crystal & system & method & remark & result \\
\hline
gaseous RhOBr & name: bromooxorhodium & B2GP-PLYP-D3(BJ)//ωB97X-D3(BJ) & not checked against measurements; spin-contaminated & vertical electron affinity (VEA) 2.29 eV \\
gaseous Ni(PF3)2 & name: bis(trifluorophosphine)nickel & B2GP-PLYP-D3(BJ)//ωB97X-D3(BJ) & not checked against measurements & vertical electron affinity (VEA) 0.81 eV \\
gaseous CCl2BrI & name: bromodichloroiodomethane & PBE0-D3(BJ)//ωB97X-D3(BJ) & not checked against measurements & vertical electron affinity (VEA) 0.91 eV; EA (adiabatic) 1.89 eV; anion vertical detachment energy 2.79 eV \\
gaseous HfF & name: hafnium monofluoride & ωB97M-V//ωB97X-D3(BJ) & not checked against measurements & vertical electron affinity (VEA) -0.02 eV \\
gaseous Rh(NMe2)2 & name: bis(dimethylamido)rhodium & ωB97M-V//ωB97X-D3(BJ) & not checked against measurements & vertical electron affinity (VEA) 0.92 eV \\
gaseous Rh(OH) & name: hydroxorhodium & r2SCAN-D4//ωB97X-D3(BJ) & not checked against measurements; not a one-electron transition, so may not be a spectrum's first strong band & vertical electron affinity (VEA) 1.07 eV \\
gaseous Cu(NH2)(acac) & name: (acetylacetonato)(amido)copper & ωB97M-V//ωB97X-D3(BJ) & not checked against measurements; the double hybrid and the other functionals disagree & vertical electron affinity (VEA) 0.79 eV; EA (adiabatic) 1.53 eV; anion vertical detachment energy 2.49 eV \\
gaseous GaBr2I & name: dibromoiodogallium & PBE0-D3(BJ)//ωB97X-D3(BJ) & not checked against measurements; probably a little low, as the bonds to iodine come out too short & vertical electron affinity (VEA) 0.89 eV; anion vertical detachment energy 3.10 eV \\